Computed values

formula, system, method, remark, result
bare Si(100) slab with p(2×2) buckled dimer rows, "etch step (*Si)2(*SiBr)SiBr → (*Si)2SiBr2 + *Si (Br moving from its neighbour; once the site has reacted with 1 Br2), lateral cell area of 1.18 nm²", rev-vdW-DF2//r2SCAN+rVV10, r2SCAN+rVV10 missed its lab check on barriers, activation energy barrier 1.47 eV
"bare α-quartz SiO2(0001), closed by siloxane bridges", "reaction BCl3 → BCl2* + Cl* (dissociative adsorption), 1.44 nm² cell", HSE06-D3(BJ)//r2SCAN+rVV10 with a CCSD(T) cluster correction, r2SCAN+rVV10 missed its lab check on barriers; may be largely strain, "forward barrier from the adsorbed state 3.55 eV; transition-state energy relative to the separated reactants 3.15 eV; reverse activation barrier Ea,r 0.44 eV; overall barrier height, max(Ej − Ei) over all states i and later states j 3.55 eV"